When Co2Cd2Ge [P-3m1] is calculated with HSE06, the lowest zone-centre optic mode frequency (negative when imaginary) is -171.2 cm^-1. When Ru$_5$NiPt$_2$ [I4/mmm, no. 139] (same cell size and shape as Co$_2$NiRu$_5$) is calculated with GGA-PBEsol, the lowest zone-centre optic mode frequency (negative when imaginary) is 142.6 cm^-1. When WHfAg$_2$O$_6$ [R-3, no. 148] is calculated with PET-OMAD-S (machine-learned potential), the lowest zone-centre optic mode frequency (negative when imaginary) is 61.11 cm^-1. We ran SevenNet-0 (machine-learned potential) on TaAsSe [Pbcm, no. 57] and found that its lowest zone-centre optic mode frequency (negative when imaginary) is 41.14 cm^-1. We ran GGA-PBEsol on Al$_4$InPAs$_4$ [R3m, no. 160] (+1.5% [0001] uniaxial strain) and found that its lowest zone-centre optic mode frequency (negative when imaginary) is 40.33 cm^-1. When AlInAg$_2$Te$_2$Se$_2$ [P1, no. 1] is calculated with HSE06, the lowest zone-centre optic mode frequency (negative when imaginary) is 32.24 cm^-1. When Tl$_2$H$_2$I$_3$Br [Fmm2, no. 42] ((001)-plane biaxial strain: -1%) is calculated with PET-MAD-S 1.6 (machine-learned potential), the lowest zone-centre optic mode frequency (negative when imaginary) is 19.97 cm^-1. When germanium(IV) sulfide [Pnnm, no. 58] is calculated with optB88-vdW, the lowest zone-centre optic mode frequency (negative when imaginary) is -112.0 cm^-1. We ran PET-OMat-S (machine-learned potential) on SrCaO4 [C2] (+3% biaxial strain in the (001) plane) and found that its lowest zone-centre optic mode frequency (negative when imaginary) is 123.3 cm^-1, its isotropic average of the lattice thermal conductivity tensor at 300 K is 3.447 W/m·K and its mean phonon thermal conductivity κ$_{ph}$ at 300 K, excluding phonon-isotope scattering is 3.455 W/m·K. We ran PET-OMat-S (machine-learned potential) on Sc3NiGa2Al3 [P-62m] and found that its lowest zone-centre optic mode frequency (negative when imaginary) is 146.9 cm^-1. We ran GGA-PBEsol on thortveitite-type scandium pyrogermanate [C2/m, no. 12] ((100)-plane biaxial strain: -1.5%) and found that its lowest zone-centre optic mode frequency (negative when imaginary) is -55.19 cm^-1. When RbNaTeSe [P3m1, no. 156] is calculated with GGA-PBEsol, the lowest zone-centre optic mode frequency (negative when imaginary) is 32.93 cm^-1. When RhAlLi$_2$O$_4$ [P2/m, no. 10] is calculated with HSE06, the lowest zone-centre optic mode frequency (negative when imaginary) is 157.8 cm^-1. We ran rVV10 on 3R-niobium disulphide ((0001)-plane biaxial strain: -0.5%) and found that its lowest zone-centre optic mode frequency (negative when imaginary) is 205.0 cm^-1. When CuGe$_2$As$_3$ [Imm2, no. 44] is calculated with PET-MAD-S 1.6 (machine-learned potential) (remark: metallic, and in good metals electrons carry most of the heat; the lattice part leaves out scattering by electrons, so may be too high), the lowest zone-centre optic mode frequency (negative when imaginary) is 70.35 cm^-1, the isotropic average of the lattice thermal conductivity tensor at 300 K is 15.45 W/m·K and the mean phonon thermal conductivity κ$_{ph}$ at 300 K, excluding phonon-isotope scattering is 15.76 W/m·K. We ran MACE-MPA-0+D3(BJ) (machine-learned potential) on ZrSn2S2Se4 [P3m1] (+2.4% uniaxial strain along [0001], other dimensions held) and found that its lowest zone-centre optic mode frequency (negative when imaginary) is 16.32 cm^-1. When Rb2SeBr4I2 [C2/m] is calculated with BEEF-vdW, the lowest zone-centre optic mode frequency (negative when imaginary) is 11.49 cm^-1. We ran GGA-PBEsol on LiIrS2 [P3m1] and found that its lowest zone-centre optic mode frequency (negative when imaginary) is 182.1 cm^-1. We ran PET-OMat-S+D3(BJ) (machine-learned potential) on Zn$_7$BeS$_5$Se$_3$ [P3m1, no. 156] and found that its lowest zone-centre optic mode frequency (negative when imaginary) is 30.34 cm^-1, its isotropic average of the lattice thermal conductivity tensor at 300 K is 13.04 W/m·K, its lattice thermal conductivity κ$_⊥$ (normal to c) at 300 K is 14.63 W/m·K, its c-axis component of the lattice thermal conductivity tensor at 300 K is 9.847 W/m·K and its mean phonon thermal conductivity κ$_{ph}$ at 300 K, excluding phonon-isotope scattering is 13.67 W/m·K. We ran HSE06 on GaIr$_2$YCa [Imm2, no. 44] and found that its lowest zone-centre optic mode frequency (negative when imaginary) is 89.70 cm^-1. We ran PET-OMat-S (machine-learned potential) on Zn$_2$AgTi [Fm-3m, no. 225] (same cell size and shape as ZrAgZn$_2$) and found that its lowest zone-centre optic mode frequency (negative when imaginary) is 109.3 cm^-1. When pirquitasite (silver zinc tin sulfide) [I-4, no. 82] is calculated with HSE06, the lowest zone-centre optic mode frequency (negative when imaginary) is 38.80 cm^-1. We ran HSE06 on NiSi3TaZr [Amm2] and found that its lowest zone-centre optic mode frequency (negative when imaginary) is 122.5 cm^-1. We ran PET-OMat-S (machine-learned potential) on Cu$_4$LiNb [F-43m, no. 216] and found that its lowest zone-centre optic mode frequency (negative when imaginary) is 73.98 cm^-1.